First-principles data

| compound | symmetry | case | functional | ionization potential (IP) [eV] |
|---|---|---|---|---|
| Cu2HgSiTe2Se2(110) slab | C2, monoclinic | terminated by a half-occupied layer of Hg, with Se beneath, from the bulk band edges | HSE | 5.0 |
| RuSi2(001) slab | Cmce, orthorhombic | terminated by a half-occupied layer of Si, with Ru beneath, from the bulk band edges | r²SCAN | 4.3 |
| C5H10N7NaO2(010) slab | P-1, triclinic | terminated by H (out of CH), with CN, H, a half-occupied layer of N, C, CH, H, N, H, C, C (out of CH) and H beneath, from the bulk band edges | HSE | 7.2 |
| B2AsP(100) slab | P-4m2, tetragonal | BP-terminated, with BAs beneath, from the bulk band edges | r²SCAN | 5.4 |